Simulation summary

DFT (PBEsol) predicts that SnPbSi4CGe5 (R3, #146) (remark: doubtful: the cell and its end members may not have kept one structure) has an excess enthalpy over a mechanical mixture of R3 Sn2Si4CGe5 and R3 Pb2Si4CGe5 of 29.55 meV/atom.